{"compound": "N dangling bond (backed by two Si) near the interface of SiO2 on Si3N4 (model 2)", "system": "at a depth of 1.6 Å in amorphous Si3N4 from interface 2", "method": "r2SCAN", "remark": "one site in one model; the glass itself may hold the carrier; the same calculation in HSE06 missed its lab check", "E(0/-1) − EV, with EV of amorphous Si3N4 [eV]": 0.52}
{"compound": "H_i near the a-Al2O3/a-Si3N4 interface", "system": "4.6 Å inside a-Al2O3 from interface 1, coordinated by 1 O (q = +1) or 1 Al (q = -1)", "method": "r2SCAN", "remark": "one site in one model; one charge is only metastable; the H stays a proton, with its electrons on the stack's own atoms; the same calculation in HSE06 missed its lab check", "E(0/-1) − EV, with EV of amorphous Si3N4 [eV]": -0.91}